At the RPBE//rev-vdW-DF2 level, the reaction Ni(CH2CHCH2)(Cp)* → Ni(CH2CHCH2)* + (Cp)* on Ni-terminated δ-Ni2Si(100) (axes b < a < c) precovered with 7.6 H per nm² (lateral cell area: 1.05 nm²) (remark: the layer rearranges into a higher form than its reference, and a lower one may exist; an adsorbate's ring lies on the surface, and has nearly left its metal; the reactant is unbound in this method, so this means little) shows an activation energy from the adsorbed reactant of 0.06 eV.
According to rev-vdW-DF2, the reaction Al(N(CH3)2)(CH3O)* → Al(N(CH3)2)* + CH3O* on Al-terminated D023-ZrAl3(110) (remark: this method missed its lab check) has an activation energy from the adsorbed reactant of 0.79 eV.
At the r2SCAN+rVV10//rev-vdW-DF2 level, Al(CH3)2Cl* → Al(CH3)Cl* + CH3* on Al-terminated θ-CuAl2(001) with 8.2 preadsorbed Cl atoms per nm² (lateral cell area: 1.46 nm²) (remark: the same calculation in rev-vdW-DF2 missed its lab check on clean surfaces' barriers; the surface itself rearranges; the layer rearranges into a higher form than its reference, and a lower one may exist; only an estimate, as no saddle converged) shows an activation energy from the adsorbed reactant of 1.77 eV and an energy of the activated complex relative to the reactant in the gas phase of 1.35 eV.
According to r2SCAN+rVV10//rev-vdW-DF2, SiH2I2* → SiHI2* + H* on Cl-precovered, Si-terminated Mo3Si(110) (8.9 Cl/nm²) (lateral cell area: 1.35 nm²) (remark: the same calculation in rev-vdW-DF2 missed its lab check on clean surfaces' barriers; it may split as it lands; the barrier may be too high, as the path starts above the reactants' lowest state; the surface itself rearranges; the layer rearranges into a higher form than its reference, and a lower one may exist) has an activation energy from the adsorbed reactant of 2.68 eV.
At the rev-vdW-DF2 level, TaI2* → TaI* + I* on C-precovered, Al-terminated Al3Ta(110) (9.3 C/nm²) (lateral cell area: 1.4 nm²) (remark: this method missed its lab check on clean surfaces' barriers; the surface itself rearranges; the layer rearranges into a lower form than its reference; a pose with a barely broken bond is lower; an adsorbed state may be short-lived; the layer has a lower arrangement that the search missed; counts from the reactant's rearranged layer; the top may be too high, as its layer is in a higher form than the reactant's; the search may have missed a lower arrangement of the layer; may include a further rebuilding of the surface) shows an activation energy from the adsorbed reactant of 0.62 eV.
According to rev-vdW-DF2, splitting of chemisorbed Pt(CH2CHCH2) into a platinum adatom and adsorbed CH2CHCH2 on Pt(111) (remark: this method missed its lab check) has an activation energy from the adsorbed reactant of 0.72 eV.
At the r2SCAN+rVV10//rev-vdW-DF2 level, the splitting of surface-bound SiH3CH2CHCH2 into surface-bound SiH2CH2CHCH2 and one hydrogen adatom on the nickel/silicon-terminated (010) face of NiSi (b the shortest axis, c the longest) (remark: the same calculation in rev-vdW-DF2 missed its lab check) shows an activation energy from the adsorbed reactant of 0.17 eV and an energy of the activated complex relative to the reactant in the gas phase of -3.02 eV.
According to RPBE//rev-vdW-DF2, the fragmentation of surface-bound Si3H8 into surface-bound SiH3SiH2 and SiH3 on silicon-terminated NiSi2(111) with 15.6 predeposited silicon atoms per square nanometer (lateral cell area: 1.15 nm²) (remark: the reactant is unbound in this method, so this means little) has an activation energy from the adsorbed reactant of 1.30 eV.
According to rev-vdW-DF2, the surface reaction cyclo[C(CH3)(SiCl)CHCHCHCH](ads) → MeCp(ads) + SiCl(ads) on PtSi(011) with Si termination (b < a < c setting) (remark: this method missed its lab check; the surface itself rearranges) has an activation energy from the adsorbed reactant of 0.54 eV.
According to RPBE//rev-vdW-DF2, the dissociation of adsorbed Mo((CH3)3CN)2Cl2 into Mo((CH3)3CN)2Cl* plus Cl* on molybdenum ((110) facet) preloaded with 14.3 Zn per square nanometre (lateral cell area: 1.75 nm²) (remark: an adsorbed state may be short-lived; the reactant is unbound in this method, so this means little; the top lies below the separated reactants or products) has an activation energy from the adsorbed reactant of -0.02 eV.
According to RPBE//rev-vdW-DF2, the reaction SiH3CH3* → CH3* + SiH3* on Mo/Si-terminated tetragonal MoSi2(110) has an activation energy from the adsorbed reactant of 1.21 eV and an energy of the activated complex relative to the reactant in the gas phase of 0.67 eV.
According to RPBE//rev-vdW-DF2, the reaction Ir(hfac)(CO)2* → Ir(CF3C(O)CC(CF3)O)(CO)2* + H* on Ir(111) precovered with 1.2 hfac per nm² (1.61 nm² cell, hfac: hexafluoroacetylacetonate) has an activation energy from the adsorbed reactant of 1.70 eV, an energy of the activated complex relative to the reactant in the gas phase of 1.21 eV and a ΔΔE_TS (covered − clean, each vs. gas phase) of 0.28 eV.
At the rev-vdW-DF2 level, the reaction CH3CH(CH3)OH* → CH3C(CH3)OH* + H* on Ru(0001) precovered with 1.3 PhEt per nm² (1.59 nm² cell, PhEt: ethylbenzene) (remark: this method missed its lab check on clean surfaces' barriers) shows an activation energy from the adsorbed reactant of 0.76 eV.
According to optB88-vdW//rev-vdW-DF2, the reaction Rh(CH2CHCHCH2)(Cp)* → Rh(cyclo[CCHCHCHCH])(CH2CHCHCH2)* + H* on Rh(111) precovered with 10.2 O per nm² (1.57 nm² cell) (remark: the same calculation in rev-vdW-DF2 missed its lab check on clean surfaces' barriers; an adsorbate's ring lies on the surface, and has nearly left its metal; only an estimate, as no saddle converged) has an activation energy from the adsorbed reactant of 0.81 eV.
At the RPBE//rev-vdW-DF2 level, SiH2(ads) → SiH(ads) + H(ads) on Ti5Si3(0001) with mixed Si/Ti termination (remark: the program warned about an electronic state; the barrier may be too low, as DFT didn't follow the whole path) shows an activation energy from the adsorbed reactant of 0.33 eV.
According to RPBE//rev-vdW-DF2, dissociation of adsorbed Al(CH3) into Al* and CH3* on Al/Ru-terminated RuAl(110) has an activation energy from the adsorbed reactant of 1.21 eV.
According to optB88-vdW//rev-vdW-DF2, Al(CH2CHCH2)I* dissociation to AlI* + CH2CHCH2* on Ni2Al3(10-11)-Al (remark: the same calculation in rev-vdW-DF2 missed its lab check) has an activation energy from the adsorbed reactant of 0.74 eV.
At the r2SCAN+rVV10//rev-vdW-DF2 level, the reaction Ti(N(CH3)2)2Cl2* → Ti(CH3NCH2)(N(CH3)2)Cl2* + H* on Al-terminated Al3Ti(110) precovered with 2.9 N(CH3)2 per nm² (lateral cell area: 1.4 nm²) (remark: the same calculation in rev-vdW-DF2 missed its lab check on clean surfaces' barriers; the layer rearranges into a higher form than its reference, and a lower one may exist; may include the slab's own magnetism; the program warned about an electronic state) shows an activation energy from the adsorbed reactant of 1.40 eV.
According to optB88-vdW//rev-vdW-DF2, the reaction SiH3CH3* → SiH2CH3* + H* on Si-terminated IrSi(011) (axes b < a < c) precovered with 4.4 PF3 per nm² (lateral cell area: 1.57 nm²) (remark: the same calculation in rev-vdW-DF2 missed its lab check on clean surfaces' barriers) has an activation energy from the adsorbed reactant of 0.29 eV and a reverse E_a relative to isolated adsorbed products of 0.69 eV.
According to optB88-vdW//rev-vdW-DF2, the elementary step SiI3CH2CHCH2* → CH2CHCH2* + SiI3* on CoSi2(110) with mixed Co/Si termination (remark: the same calculation in rev-vdW-DF2 missed its lab check) has an activation energy from the adsorbed reactant of 1.22 eV and an energy of the activated complex relative to the reactant in the gas phase of -0.61 eV.
According to rev-vdW-DF2, the reaction Ni(dmap)2* → Ni(dmap)* + dmap* on Al/Ni-terminated NiAl(110) precovered with 1.8 CH3CH(CH2)CH3 per nm² (1.64 nm² cell, dmap: 1-dimethylamino-2-propoxide) (remark: this method missed its lab check on clean surfaces' barriers; the path may rise further; only an estimate, as no saddle converged; DFT didn't follow the whole path) has an activation energy from the adsorbed reactant of 0.27 eV.
At the r2SCAN+rVV10//rev-vdW-DF2 level, SiHCH3* dissociation to SiCH3* and H* on C54-phase TiSi2(131) with mixed Si/Ti termination (indexed with a < b < c) (remark: the same calculation in rev-vdW-DF2 missed its lab check) shows an activation energy from the adsorbed reactant of 0.37 eV.
At the optB88-vdW//rev-vdW-DF2 level, CH3C(CH2)CH3* → CH3C(CH)CH3* + H* on the Si-terminated Mo5Si3(110) surface (remark: the same calculation in rev-vdW-DF2 missed its lab check) shows an activation energy from the adsorbed reactant of 0.83 eV and an energy of the activated complex relative to the reactant in the gas phase of -0.54 eV.
At the RPBE//rev-vdW-DF2 level, the reaction Rh(CH2CHCH2)(CO)2* → Rh(CH2CCH2)(CO)2* + H* on Si-terminated MnP-type RhSi(011) (axes b < a < c) precovered with 3.8 N(CH3)2 per nm² (lateral cell area: 1.58 nm²) (remark: the barrier may be too low, as DFT didn't follow the whole path; the reactant is unbound in this method, so this means little) shows an activation energy from the adsorbed reactant of 1.58 eV.
According to RPBE//rev-vdW-DF2, the reaction AlH(Cp)* → Al(Cp)* + H* on Al/Cu-terminated η2-CuAl(001) (axes b < c < a) has an activation energy from the adsorbed reactant of 0.21 eV.
At the RPBE//rev-vdW-DF2 level, the reaction SiBrI2* → SiBrI* + I* on Si-terminated HfSi(210) (axes b < c < a) shows an activation energy from the adsorbed reactant of 0.06 eV.
At the optB88-vdW//rev-vdW-DF2 level, the Si3H8* → SiH3SiH2SiH2* + H* step on a CoSi(100) slab with Co/Si termination and 2.6 acac per nm² already adsorbed (1.56 nm² cell, acac: acetylacetonate) (remark: the same calculation in rev-vdW-DF2 missed its lab check on clean surfaces' barriers; an adsorbate has partly split; it may split as it lands) shows an activation energy from the adsorbed reactant of 0.57 eV.
At the rev-vdW-DF2 level, the reaction CCCHCCC* → CCHCC* + C2* on Al/Ir-terminated IrAl(110) precovered with 15.6 Al per nm² (1.02 nm² cell) (remark: this method missed its lab check on clean surfaces' barriers; the surface itself rearranges; an adsorbed state may be short-lived; the barrier may be too high, as the path starts above the reactants' lowest state) shows an activation energy from the adsorbed reactant of 1.91 eV and a reverse E_a relative to isolated adsorbed products of 1.43 eV.
At the r2SCAN+rVV10//rev-vdW-DF2 level, the reaction Al(N(CH3)2)2(EtCp)* → Al(N(CH3)2)2* + (EtCp)* on Al/Co-terminated CoAl(110) (remark: the same calculation in rev-vdW-DF2 missed its lab check; an adsorbate's ring lies on the surface, and has nearly left its metal; the energy of spin polarization is rev-vdW-DF2's; the slab's lower magnetic state isn't used) shows an activation energy from the adsorbed reactant of 0.53 eV.
At the RPBE//rev-vdW-DF2 level, the reaction cyclo[C(CH3)CH2CH2CHCH]* → MeCpH* + H* on Hf/N-terminated HfN(100) (MeCpH: 1-methylcyclopentadiene) shows an activation energy from the adsorbed reactant of 1.22 eV.